Computed values

NaScSi2O6 [C2/c] by r2SCAN meta-GGA → vibrational free energy (50 K) 87 meV/atom, vibrational free energy (100 K) 86 meV/atom, vibrational free energy (200 K) 80 meV/atom, vibrational free energy (298 K) 67 meV/atom, vibrational free energy (600 K) -4 meV/atom, vibrational free energy (1000 K) -150 meV/atom
ordered Sr1.5Ca0.5MnO4 [P4mm, no. 99] by r²SCAN+U → vibrational free energy (50 K) 59 meV/atom, vibrational free energy (100 K) 58 meV/atom, vibrational free energy (200 K) 48 meV/atom, vibrational free energy (298 K) 31 meV/atom, vibrational free energy (600 K) -60 meV/atom, vibrational free energy (1000 K) -237 meV/atom
B1 H1 Na2 O3 [Pnma, no. 62] by r2SCAN meta-GGA → vibrational free energy (50 K) 115 meV/atom, vibrational free energy (100 K) 113 meV/atom, vibrational free energy (200 K) 105 meV/atom, vibrational free energy (298 K) 90 meV/atom, vibrational free energy (600 K) 14 meV/atom, vibrational free energy (1000 K) -134 meV/atom
Ba1 Ca1 Pb1 [Pnma, no. 62] by r2SCAN meta-GGA → vibrational free energy (50 K) 15 meV/atom, vibrational free energy (100 K) 6 meV/atom, vibrational free energy (200 K) -27 meV/atom, vibrational free energy (298 K) -73 meV/atom, vibrational free energy (600 K) -256 meV/atom, vibrational free energy (1000 K) -559 meV/atom
Cr2 O8 Sn1 Te1 [Cmmm, no. 65] by r²SCAN+U → vibrational free energy (50 K) 77 meV/atom, vibrational free energy (100 K) 77 meV/atom, vibrational free energy (200 K) 71 meV/atom, vibrational free energy (298 K) 58 meV/atom, vibrational free energy (600 K) -14 meV/atom, vibrational free energy (1000 K) -164 meV/atom
alpha-quartz GeO2 by r2SCAN meta-GGA → vibrational free energy (50 K) 79 meV/atom, vibrational free energy (100 K) 78 meV/atom, vibrational free energy (200 K) 68 meV/atom, vibrational free energy (298 K) 52 meV/atom, vibrational free energy (600 K) -30 meV/atom, vibrational free energy (1000 K) -193 meV/atom
NaPr2IrO6 [P21/c] by r2SCAN meta-GGA → vibrational free energy (50 K) 59 meV/atom, vibrational free energy (100 K) 57 meV/atom, vibrational free energy (200 K) 46 meV/atom, vibrational free energy (298 K) 27 meV/atom, vibrational free energy (600 K) -69 meV/atom, vibrational free energy (1000 K) -251 meV/atom
Cr1 O4 Sn1 [P21/c, no. 14] by r²SCAN+U → vibrational free energy (50 K) 74 meV/atom, vibrational free energy (100 K) 73 meV/atom, vibrational free energy (200 K) 66 meV/atom, vibrational free energy (298 K) 53 meV/atom, vibrational free energy (600 K) -22 meV/atom, vibrational free energy (1000 K) -176 meV/atom
Na2Se2O7 [P-1] by r2SCAN meta-GGA → vibrational free energy (50 K) 68 meV/atom, vibrational free energy (100 K) 66 meV/atom, vibrational free energy (200 K) 53 meV/atom, vibrational free energy (298 K) 33 meV/atom, vibrational free energy (600 K) -64 meV/atom, vibrational free energy (1000 K) -248 meV/atom
tetragonal CsAuI3 perovskite by r²SCAN+rVV10 → vibrational free energy (50 K) 9 meV/atom, vibrational free energy (100 K) -4 meV/atom, vibrational free energy (200 K) -46 meV/atom, vibrational free energy (298 K) -101 meV/atom, vibrational free energy (600 K) -312 meV/atom, vibrational free energy (1000 K) -652 meV/atom
Ba4GaTaO8 [Cmmm] by r2SCAN meta-GGA → vibrational free energy (50 K) 50 meV/atom, vibrational free energy (100 K) 47 meV/atom, vibrational free energy (200 K) 34 meV/atom, vibrational free energy (298 K) 11 meV/atom, vibrational free energy (600 K) -96 meV/atom, vibrational free energy (1000 K) -297 meV/atom
Tl2P2S6 [Immm] by r2SCAN meta-GGA → vibrational free energy (50 K) 39 meV/atom, vibrational free energy (100 K) 32 meV/atom, vibrational free energy (200 K) 7 meV/atom, vibrational free energy (298 K) -27 meV/atom, vibrational free energy (600 K) -172 meV/atom, vibrational free energy (1000 K) -423 meV/atom
P1 Sb1 Sn1 Zn1 [I212121, no. 24] by r²SCAN+rVV10 → vibrational free energy (50 K) 31 meV/atom, vibrational free energy (100 K) 26 meV/atom, vibrational free energy (200 K) 4 meV/atom, vibrational free energy (298 K) -27 meV/atom, vibrational free energy (600 K) -168 meV/atom, vibrational free energy (1000 K) -413 meV/atom
B2 Er1 Fe2 [I4/mmm, no. 139] by r2SCAN meta-GGA → vibrational free energy (50 K) 58 meV/atom, vibrational free energy (100 K) 56 meV/atom, vibrational free energy (200 K) 46 meV/atom, vibrational free energy (298 K) 27 meV/atom, vibrational free energy (600 K) -67 meV/atom, vibrational free energy (1000 K) -248 meV/atom
O6 Sr2 V1 Zr1 [P-1, no. 2] by r²SCAN+U → vibrational free energy (50 K) 58 meV/atom, vibrational free energy (100 K) 56 meV/atom, vibrational free energy (200 K) 45 meV/atom, vibrational free energy (298 K) 26 meV/atom, vibrational free energy (600 K) -71 meV/atom, vibrational free energy (1000 K) -255 meV/atom
Au5 Cs7 O2 [Immm, no. 71] by r2SCAN meta-GGA → vibrational free energy (50 K) 12 meV/atom, vibrational free energy (100 K) -2 meV/atom, vibrational free energy (200 K) -44 meV/atom, vibrational free energy (298 K) -99 meV/atom, vibrational free energy (600 K) -309 meV/atom, vibrational free energy (1000 K) -648 meV/atom
Pr1 Rb1 Se2 [R-3m, no. 166] by r²SCAN+rVV10 → vibrational free energy (50 K) 19 meV/atom, vibrational free energy (100 K) 13 meV/atom, vibrational free energy (200 K) -15 meV/atom, vibrational free energy (298 K) -54 meV/atom, vibrational free energy (600 K) -219 meV/atom, vibrational free energy (1000 K) -498 meV/atom
ordered CdTe0.875Se0.125 [F-43m, no. 216] by r²SCAN+rVV10 → vibrational free energy (50 K) 17 meV/atom, vibrational free energy (100 K) 8 meV/atom, vibrational free energy (200 K) -23 meV/atom, vibrational free energy (298 K) -67 meV/atom, vibrational free energy (600 K) -244 meV/atom, vibrational free energy (1000 K) -539 meV/atom
As1 Ge1 Te3 [P-31m, no. 162] by r²SCAN+rVV10 → vibrational free energy (50 K) 19 meV/atom, vibrational free energy (100 K) 12 meV/atom, vibrational free energy (200 K) -18 meV/atom, vibrational free energy (298 K) -59 meV/atom, vibrational free energy (600 K) -229 meV/atom, vibrational free energy (1000 K) -514 meV/atom
Mn1 S3 Sr2 [Pnma, no. 62] by r2SCAN meta-GGA → vibrational free energy (50 K) 32 meV/atom, vibrational free energy (100 K) 28 meV/atom, vibrational free energy (200 K) 9 meV/atom, vibrational free energy (298 K) -20 meV/atom, vibrational free energy (600 K) -152 meV/atom, vibrational free energy (1000 K) -388 meV/atom
CN [Pnnm] by r2SCAN meta-GGA → vibrational free energy (50 K) 166 meV/atom, vibrational free energy (100 K) 166 meV/atom, vibrational free energy (200 K) 165 meV/atom, vibrational free energy (298 K) 163 meV/atom, vibrational free energy (600 K) 137 meV/atom, vibrational free energy (1000 K) 63 meV/atom
C1 Mn3 Sn1 [Pm-3m, no. 221] by r2SCAN meta-GGA → vibrational free energy (50 K) 44 meV/atom, vibrational free energy (100 K) 42 meV/atom, vibrational free energy (200 K) 27 meV/atom, vibrational free energy (298 K) 3 meV/atom, vibrational free energy (600 K) -112 meV/atom, vibrational free energy (1000 K) -322 meV/atom
Bi3 Hf1 K3 Se8 [R-3m, no. 166] by r²SCAN+rVV10 → vibrational free energy (50 K) 20 meV/atom, vibrational free energy (100 K) 13 meV/atom, vibrational free energy (200 K) -14 meV/atom, vibrational free energy (298 K) -54 meV/atom, vibrational free energy (600 K) -218 meV/atom, vibrational free energy (1000 K) -496 meV/atom
LaCuS2 [P21/c] by r2SCAN meta-GGA → vibrational free energy (50 K) 31 meV/atom, vibrational free energy (100 K) 27 meV/atom, vibrational free energy (200 K) 7 meV/atom, vibrational free energy (298 K) -23 meV/atom, vibrational free energy (600 K) -159 meV/atom, vibrational free energy (1000 K) -399 meV/atom